radium strontium oxide Ra3SrO4 [Cmmm] by r2SCAN => lowest optical phonon at the zone centre (negative if imaginary) -60.23 cm⁻¹, mean electronic relative permittivity 3.885, long-wavelength refractive index (mean over directions) 1.971
intermetallic LiZrIrNi [F-43m] by SevenNet-l3i5 (machine-learned potential) => lowest optical phonon at the zone centre (negative if imaginary) 103.7 cm⁻¹
Fe2PSiSr [I4mm], keeping the CaFe2SiP lattice by r2SCAN => lowest optical phonon at the zone centre (negative if imaginary) 187.3 cm⁻¹
magnesium telluride MgTe [P3m1] by PBEsol => lowest optical phonon at the zone centre (negative if imaginary) 21.85 cm⁻¹, mean electronic relative permittivity 5.601, long-wavelength refractive index (mean over directions) 2.367, birefringence (extraordinary less ordinary index) 0.018
ZrTe [P-6m2], +2.4% biaxial strain in the (10-10) plane by PBEsol => lowest optical phonon at the zone centre (negative if imaginary) 193.3 cm⁻¹
ZrGa2Al [I-4m2] by SevenNet-l3i5 (machine-learned potential) => lowest optical phonon at the zone centre (negative if imaginary) 85.23 cm⁻¹
Ge3S2Se3Sn2 [R3m], under 0.5 GPa by PBEsol => lowest optical phonon at the zone centre (negative if imaginary) 14.75 cm⁻¹
AlBiInP [Pmc21] by PBEsol (remark: metallic, and in good metals electrons carry most of the heat; the lattice part leaves out scattering by electrons, so may be too high) => lowest optical phonon at the zone centre (negative if imaginary) 15.49 cm⁻¹, mean lattice thermal conductivity at 300 K 5.477 W/(m K), mean lattice thermal conductivity at 300 K with a single isotope of each element 5.480 W/(m K)